Relaxed structures from a DFT study of W on Hf's site near the interface of amorphous HfO2 on monolayer WS2

They can include metastable forms and reference structures, such as a clean host or a free molecule. Learned potentials proposed many of the starting structures, and made any amorphous part.

A periodic cell (H8Hf45O96S32W17), relaxed in r2SCAN+rVV10:
198
Lattice="12.6808 0 0 0 10.9819 0 0 0 19.6542" pbc="T T T"
S 1.318 1.578 1.508
S 4.468 1.583 1.507
S 7.64 1.578 1.483
S 10.835 1.587 1.511
S 2.891 4.317 1.526
S 6.056 4.309 1.495
S 9.247 4.297 1.496
S 12.419 4.304 1.5
S 10.832 7.045 1.454
S 1.323 7.062 1.484
S 4.463 7.079 1.509
S 7.637 7.059 1.466
S 2.906 9.828 1.492
S 6.054 9.834 1.507
S 9.242 9.841 1.47
S 12.431 9.826 1.456
W 9.23 0.67 3.046
W 9.232 6.149 3.023
W 12.416 6.147 3.044
W 6.062 6.152 3.045
W 1.318 8.896 3.04
W 7.646 8.896 3.025
W 10.843 8.89 3
W 12.414 0.65 3.06
W 2.892 0.665 3.078
W 6.062 0.67 3.067
W 1.312 3.4 3.088
W 4.482 3.405 3.077
W 7.649 3.406 3.052
W 10.829 3.412 3.078
W 2.897 6.152 3.073
W 4.481 8.905 3.066
S 9.251 9.782 4.546
S 1.293 1.56 4.635
S 4.48 1.577 4.644
S 7.649 1.581 4.624
S 10.806 1.559 4.629
S 2.907 4.324 4.649
S 6.075 4.333 4.622
S 9.228 4.342 4.612
S 12.408 4.339 4.637
S 1.311 7.071 4.619
S 4.492 7.072 4.624
S 7.654 7.075 4.591
S 10.808 7.069 4.568
S 2.889 9.807 4.628
S 6.081 9.811 4.625
S 12.41 9.784 4.587
H 8.999 10.165 6.663
H 11.295 7.567 6.854
O 2.451 1.98 7.279
O 12.13 7.6 7.338
O 11.83 10.747 7.345
O 11.975 2.651 7.397
O 9.085 10.83 7.355
H 6.659 5.338 7.506
Hf 10.614 1.288 7.589
O 1.558 4.731 7.567
O 3.693 6.538 7.597
O 8.953 2.953 7.653
O 7.459 5.883 7.684
O 5.286 3.869 7.808
O 10.726 5.165 7.793
O 4.254 9.684 7.823
O 1.844 9.641 7.963
Hf 2.976 0.391 8.319
O 5.028 1.019 8.253
W 9.09 4.647 8.33
Hf 3.542 4.673 8.276
Hf 0.986 2.804 8.393
Hf 0.069 5.821 8.447
O 7.548 8.96 8.426
Hf 12.557 9.337 8.45
Hf 3.24 8.101 8.644
Hf 6.421 2.465 8.719
Hf 5.939 10.184 8.778
O 1.329 7.319 9.056
O 7.407 0.671 9.209
O 0.976 1.017 9.313
Hf 7.276 7.167 9.435
O 10.658 8.863 9.405
Hf 9.067 10.039 9.401
O 10.324 0.756 9.466
O 7.524 4.123 9.519
O 9.137 6.269 9.479
O 5.336 7.891 9.502
O 2.796 3.227 9.64
H 9.837 4.029 9.691
O 0.284 4.272 9.695
O 3.729 5.488 10.153
O 3.137 0.102 10.314
O 12.072 6.503 10.3
O 0.494 9.574 10.402
O 5.819 2.475 10.585
O 5.773 10.381 10.708
O 3.111 8.199 10.761
O 8.371 8.351 10.81
O 11.37 2.908 10.967
O 6.579 6.119 11.075
Hf 10.221 7.15 11.052
Hf 0.858 7.765 11.168
Hf 1.104 0.473 11.252
O 8.382 2.432 11.263
Hf 4.662 6.836 11.336
O 8.711 10.772 11.311
Hf 10.184 1.514 11.401
Hf 2.984 3.958 11.511
Hf 6.912 0.963 11.559
Hf 6.953 4.048 11.574
Hf 12.15 4.56 11.649
O 10.399 5.37 11.831
Hf 4.02 10.089 11.834
O 1.506 5.383 11.895
O 1.79 2.255 12.134
O 11.652 8.122 12.15
O 12.001 0.56 12.255
O 4.934 4.294 12.288
O 5.277 8.515 12.476
O 2.122 10.262 12.543
Hf 8.252 9.239 12.778
O 4.803 0.595 12.853
O 1.538 7.863 13.019
O 8.194 4.631 13.09
O 3.757 6.515 13.147
O 9.236 7.375 13.05
O 6.769 2.436 13.171
O 7.217 10.842 13.324
O 9.826 1.623 13.41
O 12.383 3.598 13.494
O 9.961 9.766 13.527
O 2.81 4 13.701
O 12.316 6.194 13.826
Hf 1.789 6.043 14.017
Hf 11.06 7.884 14.105
Hf 11.196 0.284 14.192
Hf 1.348 2.569 14.205
O 6.044 5.919 14.229
Hf 8.556 2.973 14.329
Hf 5.032 7.7 14.357
O 7.179 8.286 14.444
Hf 1.63 9.41 14.406
Hf 5.912 0.875 14.521
Hf 4.686 4.415 14.468
Hf 8.072 6.248 14.452
O 12.271 9.498 14.608
O 1.74 0.501 14.718
O 3.602 9.104 14.834
O 4.734 2.432 15.166
Hf 11.616 4.752 15.224
O 10.037 6.149 15.171
O 12.46 1.705 15.397
O 1.008 4.542 15.414
O 1.47 7.496 15.421
O 10.204 3.245 15.517
O 3.498 5.791 15.485
O 7.525 1.755 15.598
O 7.846 4.492 15.566
O 5.712 10.289 15.744
O 10.191 0.486 15.874
O 9.933 8.678 15.932
O 2.276 2.55 16.178
O 5.256 7.764 16.381
O 12.033 6.514 16.49
O 7.864 6.895 16.521
O 5.324 4.437 16.628
Hf 7.103 8.857 16.613
O 1.677 9.635 16.672
Hf 1.296 0.681 16.768
Hf 3.922 9.483 16.875
Hf 11.235 2.057 17.076
Hf 4.247 2.423 17.154
O 11.853 4.054 17.212
Hf 10.212 7.084 17.157
O 8.084 10.482 17.241
Hf 0.869 7.697 17.28
O 3.361 0.492 17.363
Hf 1.252 3.952 17.364
Hf 7.222 5.031 17.374
Hf 10.275 10.148 17.421
O 12.09 0.087 17.464
Hf 3.832 5.963 17.462
Hf 7.762 1.518 17.566
O 3.103 7.885 17.842
O 1.674 5.897 17.905
O 5.818 1.541 17.979
O 11.639 8.441 17.981
O 0.559 2.176 18.071
O 3.287 3.971 18.1
O 7.845 3.405 18.208
O 5.678 9.344 18.189
O 9.763 1.246 18.251
O 9.203 5.621 18.256
O 8.991 8.46 18.316
O 5.687 6.088 18.539
H 9.589 4.822 18.631
H 5.89 10.192 18.605
H 5.84 6.95 18.949
H 8.847 8.242 19.241

A periodic cell (H8Hf45O96S32W17, charge -1, net moment 1 μB), relaxed in r2SCAN+rVV10:
198
Lattice="12.6808 0 0 0 10.9819 0 0 0 19.6542" pbc="T T T"
S 1.294 1.583 1.527
S 4.445 1.588 1.52
S 7.62 1.583 1.495
S 10.815 1.592 1.524
S 2.869 4.321 1.539
S 6.036 4.315 1.51
S 9.223 4.303 1.51
S 12.399 4.31 1.515
S 1.301 7.067 1.5
S 4.445 7.08 1.522
S 7.617 7.063 1.484
S 10.811 7.051 1.475
S 2.884 9.832 1.507
S 6.035 9.835 1.518
S 9.222 9.846 1.49
S 12.408 9.833 1.478
W 9.21 6.151 3.042
W 7.627 8.9 3.043
W 10.822 8.896 3.022
W 2.871 0.669 3.093
W 6.041 0.673 3.076
W 9.209 0.677 3.06
W 12.39 0.658 3.081
W 1.291 3.405 3.104
W 4.461 3.41 3.091
W 7.629 3.409 3.067
W 10.805 3.417 3.09
W 2.877 6.157 3.087
W 6.042 6.156 3.063
W 12.395 6.152 3.061
W 1.296 8.901 3.057
W 4.461 8.909 3.078
S 7.625 1.582 4.634
S 10.779 1.572 4.642
S 6.055 4.334 4.639
S 9.207 4.341 4.632
S 1.291 7.075 4.635
S 4.471 7.077 4.64
S 7.635 7.079 4.61
S 10.787 7.072 4.587
S 2.871 9.81 4.642
S 6.06 9.816 4.637
S 9.231 9.791 4.567
S 12.389 9.793 4.61
S 1.273 1.566 4.657
S 4.462 1.58 4.657
S 2.886 4.329 4.664
S 12.384 4.342 4.652
H 9.197 10.2 6.711
H 11.286 7.671 6.866
O 2.5 2.117 7.314
O 11.92 2.653 7.342
O 12.148 7.729 7.299
O 11.648 10.876 7.317
O 9.011 10.877 7.372
H 6.598 5.417 7.455
O 8.595 2.846 7.574
O 1.531 4.787 7.573
Hf 10.398 1.478 7.66
O 10.732 5.253 7.723
O 7.382 5.957 7.671
O 3.679 6.534 7.659
O 4.253 9.758 7.831
O 5.296 3.878 7.877
O 1.833 9.742 7.915
O 5.128 1.059 8.228
Hf 3.007 0.484 8.322
Hf 3.525 4.648 8.318
Hf 0.91 2.854 8.362
W 9.163 4.617 8.361
Hf 0.049 5.92 8.413
Hf 12.508 9.525 8.37
O 7.553 8.975 8.457
Hf 6.589 2.518 8.617
Hf 3.21 8.167 8.6
Hf 5.949 10.21 8.809
O 1.327 7.387 9.044
O 0.961 1.039 9.239
O 7.46 0.649 9.296
H 10.101 3.557 9.303
Hf 7.278 7.15 9.388
O 10.682 8.889 9.355
Hf 9.092 10.038 9.42
O 10.322 0.792 9.502
O 9.146 6.304 9.458
O 5.332 7.958 9.486
O 7.644 4.167 9.568
O 0.157 4.324 9.607
O 2.696 3.259 9.689
O 3.784 5.437 10.205
O 3.112 0.197 10.315
O 12.102 6.556 10.31
O 0.434 9.681 10.343
O 5.965 2.494 10.539
O 3.085 8.258 10.701
O 5.729 10.462 10.736
O 8.401 8.36 10.819
O 11.762 2.676 11.036
Hf 10.224 7.09 11.046
O 6.539 6.124 11.053
Hf 0.816 7.902 11.118
Hf 1.045 0.56 11.215
O 8.507 2.477 11.281
Hf 4.644 6.926 11.264
Hf 10.274 1.536 11.427
O 8.829 10.776 11.358
Hf 7.041 0.978 11.482
Hf 3.042 3.929 11.559
Hf 6.979 4.052 11.568
Hf 12.213 4.509 11.613
O 10.425 5.259 11.735
Hf 3.974 10.155 11.84
O 1.513 5.278 11.908
O 1.833 2.231 12.185
O 11.621 8.145 12.153
O 11.997 0.448 12.32
O 4.99 4.151 12.362
O 5.207 8.546 12.482
O 2.023 10.24 12.474
Hf 8.271 9.21 12.767
O 4.602 0.594 12.995
O 9.251 7.318 13.039
O 1.539 7.828 12.97
O 6.839 2.352 13.146
O 8.209 4.613 13.111
O 3.767 6.46 13.07
O 7.124 10.768 13.223
O 9.861 1.61 13.435
O 12.387 3.579 13.518
O 9.935 9.73 13.606
O 2.824 3.986 13.741
O 12.306 6.171 13.807
Hf 1.792 6.021 13.983
Hf 11.062 7.855 14.111
Hf 11.194 0.241 14.226
Hf 1.355 2.547 14.214
O 6.053 5.902 14.222
Hf 8.569 2.948 14.34
Hf 5.001 7.656 14.326
O 7.18 8.26 14.42
Hf 1.622 9.392 14.363
Hf 5.913 0.85 14.47
Hf 4.706 4.391 14.47
Hf 8.073 6.229 14.46
O 12.272 9.455 14.639
O 1.733 0.47 14.713
O 3.587 9.08 14.818
O 4.787 2.428 15.189
Hf 11.627 4.732 15.223
O 10.038 6.127 15.184
O 12.463 1.673 15.417
O 1.022 4.537 15.421
O 3.533 5.838 15.446
O 1.466 7.48 15.384
O 10.21 3.228 15.539
O 7.545 1.719 15.597
O 7.839 4.471 15.578
O 5.726 10.281 15.732
O 10.183 0.467 15.913
O 9.933 8.657 15.968
O 2.286 2.523 16.177
O 5.256 7.757 16.352
O 12.043 6.498 16.473
O 7.863 6.89 16.535
O 5.324 4.448 16.638
Hf 7.091 8.85 16.577
O 1.684 9.614 16.662
Hf 1.298 0.654 16.764
Hf 3.923 9.467 16.849
Hf 11.242 2.038 17.093
Hf 4.26 2.394 17.154
O 11.866 4.037 17.22
Hf 10.232 7.063 17.172
Hf 0.886 7.681 17.253
O 8.083 10.44 17.289
O 3.37 0.47 17.358
Hf 1.265 3.931 17.362
Hf 7.224 5.02 17.383
Hf 3.844 5.953 17.44
O 12.097 0.065 17.487
Hf 10.285 10.122 17.452
Hf 7.772 1.491 17.561
O 3.112 7.872 17.826
O 1.692 5.88 17.889
O 5.828 1.521 17.99
O 11.685 8.413 17.983
O 0.573 2.155 18.075
O 3.298 3.952 18.089
O 7.835 3.384 18.208
O 5.677 9.31 18.174
O 9.766 1.235 18.276
O 9.212 5.595 18.258
O 9.073 8.432 18.378
O 5.685 6.103 18.54
H 9.593 4.785 18.617
H 5.9 10.15 18.6
H 5.835 6.984 18.908
H 8.958 8.204 19.304

A periodic cell (H8Hf45O96S32W17, charge +2), relaxed in HSE06+D3(BJ):
198
Lattice="12.6808 0 0 0 10.9819 0 0 0 19.6542" pbc="T T T"
S 1.228 1.423 1.52
S 4.386 1.428 1.507
S 7.571 1.423 1.495
S 10.754 1.432 1.539
S 2.806 4.162 1.529
S 5.981 4.159 1.502
S 9.173 4.158 1.519
S 12.335 4.159 1.519
S 1.236 6.911 1.502
S 4.387 6.923 1.513
S 7.572 6.913 1.492
S 10.75 6.903 1.497
S 2.82 9.672 1.5
S 5.981 9.668 1.517
S 9.164 9.678 1.514
S 12.34 9.673 1.493
W 7.57 3.252 3.049
W 5.986 5.999 3.044
W 9.154 6 3.048
W 1.238 8.743 3.046
W 7.565 8.741 3.044
W 10.761 8.74 3.035
W 2.812 0.51 3.067
W 5.981 0.513 3.051
W 9.148 0.516 3.06
W 12.335 0.499 3.074
W 1.232 3.248 3.083
W 4.402 3.252 3.063
W 10.75 3.263 3.083
W 2.818 5.999 3.063
W 12.337 5.998 3.056
W 4.401 8.751 3.057
S 1.225 1.41 4.62
S 4.403 1.423 4.612
S 7.552 1.423 4.599
S 10.729 1.416 4.624
S 2.83 4.173 4.624
S 5.991 4.175 4.6
S 9.145 4.18 4.609
S 12.335 4.186 4.625
S 1.24 6.919 4.607
S 4.412 6.918 4.598
S 7.566 6.917 4.595
S 10.738 6.916 4.589
S 9.16 9.636 4.566
S 12.34 9.636 4.594
S 2.815 9.655 4.608
S 5.99 9.662 4.609
H 9.021 10.05 6.737
H 8.596 3.246 6.913
H 11.299 7.409 6.889
O 2.443 2.005 7.264
O 9.124 10.733 7.403
O 11.813 10.751 7.394
Hf 10.566 1.285 7.546
O 8.52 2.494 7.514
O 11.953 2.636 7.46
O 12.057 7.487 7.478
H 6.409 5.358 7.564
O 3.649 6.585 7.556
O 1.548 4.776 7.687
O 7.004 6.107 7.734
O 4.255 9.743 7.83
O 5.392 3.937 7.924
O 1.863 9.715 7.97
O 5.161 1.063 8.184
Hf 3.005 0.446 8.323
Hf 3.588 4.737 8.27
Hf 1.008 2.84 8.364
O 10.837 4.92 8.409
Hf 12.599 9.335 8.414
O 7.577 9.023 8.47
Hf 6.561 2.473 8.569
Hf 0.15 5.857 8.642
Hf 3.271 8.134 8.638
Hf 5.953 10.187 8.746
O 1.337 7.435 9.092
O 1.059 1.102 9.33
Hf 7.222 7.182 9.295
O 7.419 0.663 9.358
O 10.272 0.903 9.472
O 9.196 6.514 9.541
O 5.314 7.942 9.494
O 10.7 8.966 9.52
Hf 9.059 10.14 9.455
O 2.896 3.249 9.595
O 8.101 4.05 9.72
W 9.753 4.735 9.796
O 0.351 4.227 9.927
O 3.573 5.631 10.088
O 3.184 0.14 10.327
O 0.491 9.702 10.354
O 6.035 2.623 10.521
O 12.204 6.62 10.488
O 10.708 3.358 10.704
O 5.753 10.343 10.675
O 3.133 8.277 10.78
O 6.611 6.097 10.944
O 8.441 8.588 10.918
Hf 10.299 7.594 11.078
Hf 1.17 0.533 11.229
Hf 0.951 7.977 11.208
Hf 4.692 6.812 11.315
O 10.279 5.525 11.435
O 8.792 10.951 11.37
Hf 6.815 0.955 11.471
Hf 10.13 1.557 11.474
Hf 2.961 3.985 11.457
Hf 6.859 4.146 11.742
O 8.243 2.459 11.846
Hf 12.245 4.756 11.807
Hf 4.054 10.075 11.842
O 1.536 5.353 12.018
O 11.987 0.781 12.121
O 1.843 2.286 12.131
O 4.844 4.54 12.073
O 11.736 8.352 12.213
O 5.299 8.508 12.47
O 2.118 10.234 12.507
O 4.958 0.666 12.737
Hf 8.301 9.373 12.884
O 8.356 4.755 13.038
O 3.721 6.636 13.085
O 9.347 7.481 13.057
O 1.502 7.856 13.075
O 7.312 0.092 13.322
O 12.35 3.536 13.381
O 9.981 1.713 13.462
O 6.394 3.033 13.503
O 12.122 6.088 13.533
O 10.037 9.861 13.56
O 2.977 3.951 13.715
Hf 1.962 6.071 14.037
O 6.09 5.927 14.057
Hf 11.312 0.36 14.194
Hf 1.42 2.611 14.2
Hf 8.547 3.019 14.226
Hf 11.128 7.935 14.185
Hf 8.106 6.311 14.42
Hf 5.02 7.66 14.35
O 7.205 8.357 14.438
Hf 1.683 9.436 14.414
Hf 4.89 4.253 14.46
Hf 5.914 0.903 14.568
O 12.336 9.561 14.638
O 1.721 0.557 14.682
O 3.669 9.189 14.792
Hf 11.591 4.779 15.145
O 10.021 6.156 15.169
O 4.638 2.304 15.26
O 1.011 4.576 15.29
O 12.487 1.807 15.39
O 3.649 5.883 15.399
O 1.574 7.525 15.394
O 7.54 1.785 15.534
O 10.18 3.318 15.466
O 7.844 4.544 15.49
O 10.265 0.533 15.833
O 5.73 10.344 15.756
O 9.964 8.704 15.906
O 2.255 2.588 16.184
O 12.033 6.75 16.16
O 5.273 7.807 16.366
O 7.876 6.926 16.493
O 5.359 4.399 16.553
Hf 7.116 8.877 16.629
O 1.709 9.683 16.632
Hf 1.294 0.74 16.767
Hf 3.949 9.527 16.872
Hf 11.231 2.132 17.046
O 11.852 4.191 17.125
Hf 10.229 7.111 17.131
Hf 4.238 2.433 17.22
Hf 0.882 7.768 17.227
O 8.128 10.517 17.154
Hf 1.244 4.014 17.307
Hf 7.269 5.038 17.324
O 12.114 0.133 17.444
O 3.335 0.529 17.402
Hf 3.852 6.024 17.402
Hf 10.294 10.201 17.382
Hf 7.774 1.541 17.52
O 1.636 5.965 17.788
O 3.117 7.923 17.808
O 5.846 1.581 17.982
O 0.504 2.271 18.029
O 3.268 4.066 18.034
O 11.665 8.4 17.968
O 7.926 3.417 18.12
O 9.779 1.257 18.191
O 9.204 5.666 18.238
O 5.692 9.404 18.171
O 9.009 8.51 18.258
O 5.692 6.017 18.474
H 5.886 10.238 18.613
H 9.566 4.902 18.692
H 5.854 6.716 19.113
H 8.891 8.354 19.196

A periodic cell (H8Hf45O96S32W17, charge +2), relaxed in HSE06+D3(BJ):
198
Lattice="12.6808 0 0 0 10.9819 0 0 0 19.6542" pbc="T T T"
S 1.344 1.499 1.53
S 4.504 1.505 1.535
S 7.676 1.501 1.523
S 10.86 1.506 1.546
S 2.927 4.238 1.549
S 6.094 4.235 1.53
S 9.28 4.228 1.536
S 12.447 4.23 1.529
S 1.353 6.982 1.512
S 4.504 7.003 1.538
S 7.678 6.987 1.511
S 10.858 6.974 1.504
S 2.939 9.748 1.516
S 12.454 9.745 1.496
S 6.095 9.753 1.542
S 9.272 9.755 1.52
W 10.871 8.815 3.04
W 2.924 0.586 3.085
W 6.094 0.592 3.086
W 9.261 0.59 3.076
W 12.444 0.573 3.077
W 1.344 3.323 3.095
W 4.515 3.329 3.091
W 7.682 3.329 3.075
W 10.863 3.333 3.096
W 2.931 6.076 3.083
W 6.099 6.076 3.071
W 9.264 6.073 3.061
W 12.448 6.071 3.063
W 1.351 8.817 3.052
W 4.514 8.829 3.081
W 7.68 8.817 3.062
S 1.329 1.484 4.628
S 4.508 1.498 4.64
S 7.676 1.506 4.633
S 10.842 1.485 4.639
S 2.937 4.25 4.645
S 6.104 4.253 4.628
S 9.265 4.254 4.629
S 12.446 4.261 4.635
S 1.347 6.996 4.618
S 4.522 6.995 4.624
S 7.684 6.994 4.614
S 10.849 6.991 4.59
S 2.92 9.73 4.624
S 6.106 9.735 4.633
S 9.279 9.711 4.582
S 12.452 9.709 4.595
H 8.977 10.298 6.686
H 11.332 7.367 6.847
H 9.276 3.526 7.134
O 2.466 1.989 7.265
O 12.054 2.624 7.395
O 12.096 7.451 7.429
O 11.834 10.675 7.352
O 9.079 10.926 7.409
H 6.34 5.39 7.503
Hf 10.71 1.262 7.643
O 3.614 6.617 7.553
O 1.547 4.782 7.69
O 6.892 6.167 7.677
O 4.25 9.757 7.848
O 9.172 3.007 7.945
O 5.346 3.956 7.928
O 1.852 9.696 7.98
Hf 2.985 0.436 8.339
O 5.092 1.101 8.27
Hf 3.561 4.779 8.272
O 10.874 4.997 8.328
Hf 1.051 2.842 8.368
O 7.549 9.053 8.437
Hf 12.595 9.267 8.408
Hf 0.119 5.834 8.638
Hf 6.444 2.537 8.743
Hf 3.246 8.149 8.66
Hf 5.942 10.239 8.751
O 1.294 7.442 9.109
O 7.405 0.744 9.346
O 1.038 1.093 9.328
Hf 7.178 7.187 9.267
O 9.083 6.361 9.445
O 10.638 8.838 9.443
Hf 9.063 10.095 9.434
O 10.389 0.73 9.531
O 5.272 7.943 9.512
O 2.894 3.251 9.594
W 9.642 4.544 9.552
O 7.857 4.041 9.767
O 0.31 4.176 9.915
O 3.526 5.639 10.098
O 3.146 0.121 10.346
O 0.419 9.691 10.347
O 10.58 3.209 10.484
O 12.181 6.564 10.495
O 5.869 2.592 10.619
O 5.738 10.348 10.681
O 3.09 8.27 10.801
O 8.415 8.518 10.856
O 6.583 6.126 10.954
Hf 10.222 7.436 11.006
Hf 1.124 0.505 11.226
O 10.21 5.346 11.225
Hf 0.875 7.967 11.212
Hf 4.665 6.807 11.316
O 8.727 10.895 11.341
Hf 6.761 0.943 11.532
Hf 10.071 1.497 11.463
Hf 2.944 3.966 11.464
Hf 6.843 4.172 11.741
O 8.199 2.428 11.821
Hf 12.184 4.707 11.758
Hf 4.012 10.047 11.844
O 1.489 5.291 12.038
O 11.95 0.758 12.137
O 1.815 2.253 12.119
O 4.819 4.57 12.079
O 11.621 8.307 12.147
O 5.294 8.502 12.467
O 2.064 10.178 12.495
O 4.917 0.62 12.771
Hf 8.252 9.306 12.842
O 9.274 7.405 13.007
O 8.329 4.719 13.051
O 3.677 6.663 13.089
O 1.383 7.797 13.085
O 7.281 0.039 13.334
O 12.283 3.485 13.339
O 11.95 6.027 13.443
O 9.918 1.661 13.451
O 6.361 2.982 13.492
O 9.97 9.806 13.549
O 2.967 3.899 13.707
Hf 1.96 6.032 14.031
O 6.046 5.898 14.057
Hf 11.065 7.894 14.131
Hf 11.258 0.312 14.184
Hf 1.369 2.574 14.171
Hf 8.497 2.977 14.226
Hf 5.002 7.652 14.345
Hf 8.056 6.275 14.428
O 7.174 8.32 14.435
Hf 1.64 9.393 14.406
Hf 4.871 4.204 14.47
Hf 5.883 0.85 14.593
O 12.286 9.513 14.598
O 1.672 0.518 14.666
O 3.636 9.174 14.779
Hf 11.534 4.742 15.09
O 0.957 4.543 15.237
O 9.964 6.12 15.169
O 4.614 2.258 15.272
O 12.435 1.769 15.364
O 10.132 3.283 15.445
O 3.615 5.814 15.395
O 1.586 7.484 15.39
O 7.502 1.745 15.55
O 7.781 4.501 15.493
O 10.214 0.496 15.825
O 5.698 10.295 15.781
O 9.912 8.672 15.9
O 12.001 6.741 16.084
O 2.208 2.556 16.156
O 5.229 7.772 16.359
O 7.824 6.886 16.498
O 5.316 4.357 16.569
Hf 7.083 8.837 16.645
O 1.665 9.646 16.616
Hf 1.25 0.706 16.745
Hf 3.907 9.483 16.873
Hf 11.185 2.101 17.024
O 11.806 4.169 17.085
Hf 10.204 7.075 17.106
Hf 4.192 2.394 17.226
Hf 0.845 7.728 17.203
O 8.086 10.481 17.182
Hf 1.191 3.98 17.27
Hf 7.229 5.004 17.334
O 12.073 0.093 17.421
O 3.288 0.492 17.395
Hf 3.807 5.975 17.394
Hf 10.25 10.167 17.377
Hf 7.734 1.509 17.537
O 1.585 5.924 17.765
O 3.075 7.881 17.805
O 5.803 1.558 17.991
O 0.451 2.243 18.001
O 3.209 4.025 18.026
O 11.64 8.346 17.952
O 7.894 3.386 18.131
O 9.748 1.228 18.185
O 9.175 5.638 18.225
O 5.651 9.327 18.189
O 8.984 8.466 18.258
O 5.643 5.984 18.476
H 9.541 4.878 18.684
H 5.851 10.126 18.686
H 5.787 6.702 19.099
H 8.864 8.269 19.189

A periodic cell (H8Hf45O96S32W17, charge +1, net moment 1 μB), relaxed in HSE06+D3(BJ):
198
Lattice="12.6808 0 0 0 10.9819 0 0 0 19.6542" pbc="T T T"
S 1.246 1.421 1.524
S 4.404 1.426 1.514
S 7.586 1.421 1.5
S 10.77 1.43 1.539
S 2.825 4.16 1.534
S 5.998 4.159 1.507
S 9.188 4.156 1.519
S 12.353 4.157 1.521
S 1.255 6.909 1.506
S 4.405 6.922 1.519
S 7.587 6.912 1.495
S 10.768 6.902 1.498
S 2.838 9.669 1.507
S 5.998 9.666 1.522
S 9.181 9.677 1.517
S 12.358 9.671 1.496
W 6.004 5.998 3.05
W 9.171 5.999 3.049
W 7.583 8.739 3.048
W 10.778 8.738 3.038
W 2.829 0.509 3.073
W 5.998 0.511 3.059
W 9.166 0.515 3.063
W 12.351 0.498 3.075
W 1.249 3.246 3.087
W 4.42 3.251 3.069
W 7.587 3.251 3.053
W 10.767 3.26 3.083
W 2.835 5.998 3.069
W 12.353 5.996 3.059
W 1.255 8.742 3.05
W 4.418 8.749 3.064
S 1.24 1.408 4.624
S 4.419 1.421 4.619
S 7.573 1.423 4.605
S 10.746 1.416 4.625
S 2.846 4.171 4.629
S 6.009 4.174 4.606
S 9.164 4.18 4.61
S 12.351 4.184 4.627
S 1.256 6.917 4.612
S 4.43 6.915 4.606
S 7.586 6.916 4.598
S 10.754 6.913 4.591
S 9.179 9.636 4.57
S 12.356 9.636 4.598
S 2.831 9.653 4.614
S 6.008 9.66 4.615
H 9.023 10.068 6.748
H 8.612 3.283 6.941
H 11.268 7.42 6.975
O 2.434 2.012 7.25
O 11.957 2.635 7.446
O 9.107 10.761 7.405
O 11.801 10.759 7.385
O 8.54 2.536 7.546
H 6.345 5.348 7.534
O 12.089 7.514 7.465
Hf 10.56 1.298 7.582
O 3.626 6.608 7.562
O 1.557 4.775 7.674
O 6.904 6.133 7.655
O 4.256 9.774 7.823
O 5.386 3.939 7.925
O 1.866 9.755 7.975
O 5.164 1.088 8.219
Hf 3.023 0.483 8.335
Hf 3.584 4.75 8.271
Hf 1.002 2.851 8.361
O 10.948 5.006 8.438
Hf 12.603 9.354 8.418
O 7.56 9.033 8.465
Hf 6.581 2.512 8.625
Hf 3.266 8.167 8.643
Hf 0.16 5.866 8.652
Hf 5.946 10.202 8.769
O 1.324 7.486 9.098
Hf 7.215 7.156 9.24
O 1.064 1.12 9.338
O 7.423 0.68 9.37
O 9.146 6.553 9.427
O 10.284 0.873 9.49
O 5.287 7.977 9.495
O 10.695 8.957 9.496
Hf 9.052 10.133 9.464
O 2.933 3.235 9.58
W 9.743 4.699 9.743
O 8.005 4.063 9.786
O 0.435 4.223 9.94
O 3.55 5.638 10.088
O 3.184 0.145 10.339
O 0.473 9.721 10.363
O 12.221 6.592 10.503
O 6.003 2.605 10.562
O 10.807 3.287 10.718
O 5.76 10.354 10.7
O 3.117 8.29 10.79
O 6.587 6.124 10.926
O 8.435 8.59 10.909
Hf 10.249 7.541 11.015
Hf 1.169 0.536 11.234
Hf 0.92 7.983 11.208
Hf 4.679 6.83 11.302
Hf 2.947 3.991 11.444
O 10.263 5.49 11.391
O 8.781 10.947 11.374
Hf 6.824 0.962 11.494
Hf 10.153 1.572 11.476
Hf 6.868 4.166 11.71
Hf 12.213 4.718 11.767
Hf 4.049 10.077 11.849
O 8.252 2.459 11.876
O 1.526 5.339 12.036
O 1.838 2.287 12.132
O 4.838 4.548 12.07
O 11.999 0.767 12.15
O 11.689 8.33 12.177
O 5.29 8.509 12.479
O 2.116 10.238 12.517
O 4.946 0.659 12.763
Hf 8.3 9.37 12.867
O 8.341 4.764 13.038
O 9.32 7.468 13.036
O 3.706 6.643 13.08
O 1.476 7.858 13.074
O 7.309 0.082 13.338
O 12.349 3.536 13.392
O 9.985 1.707 13.475
O 6.39 3.025 13.499
O 12.108 6.083 13.537
O 10.029 9.851 13.561
O 2.975 3.943 13.712
Hf 1.945 6.063 14.022
O 6.081 5.927 14.063
Hf 11.112 7.925 14.137
Hf 11.305 0.349 14.192
Hf 1.409 2.612 14.193
Hf 8.539 3.015 14.203
Hf 5.005 7.651 14.348
Hf 4.888 4.244 14.434
Hf 8.097 6.311 14.415
O 7.198 8.356 14.44
Hf 1.671 9.431 14.414
Hf 5.911 0.9 14.572
O 12.324 9.542 14.627
O 1.711 0.55 14.687
O 3.656 9.179 14.801
Hf 11.586 4.774 15.136
O 10.017 6.163 15.159
O 4.633 2.303 15.259
O 1.009 4.571 15.293
O 12.482 1.798 15.394
O 3.64 5.879 15.393
O 1.557 7.517 15.392
O 7.541 1.787 15.533
O 10.171 3.318 15.465
O 7.842 4.541 15.487
O 10.257 0.527 15.838
O 5.718 10.341 15.762
O 9.957 8.703 15.904
O 2.25 2.581 16.184
O 12.032 6.706 16.196
O 5.266 7.801 16.367
O 7.868 6.925 16.496
O 5.353 4.397 16.551
Hf 7.109 8.875 16.614
O 1.699 9.676 16.636
Hf 1.288 0.735 16.765
Hf 3.94 9.52 16.871
Hf 11.224 2.126 17.04
O 11.848 4.17 17.126
Hf 10.226 7.108 17.117
Hf 4.233 2.43 17.213
Hf 0.875 7.752 17.223
O 8.119 10.511 17.164
Hf 1.237 4.006 17.303
Hf 7.261 5.034 17.313
O 12.107 0.129 17.449
O 3.33 0.524 17.405
Hf 3.848 6.013 17.39
Hf 10.29 10.192 17.378
Hf 7.775 1.54 17.511
O 1.638 5.953 17.796
O 3.112 7.914 17.808
O 5.844 1.575 17.978
O 0.506 2.262 18.035
O 3.267 4.056 18.036
O 11.663 8.404 17.961
O 7.911 3.417 18.127
O 9.772 1.26 18.194
O 9.205 5.659 18.229
O 5.686 9.4 18.173
O 9.015 8.504 18.265
O 5.686 6.019 18.475
H 5.884 10.246 18.59
H 9.572 4.882 18.655
H 5.851 6.756 19.068
H 8.901 8.335 19.201
